Q: What does DFT (r2SCAN) give for CoBe in Pm-3m?
A: The maximum local magnetic moment is 0.51 Bohr magnetons and the absolute spin polarisation at the Fermi level is 64 %.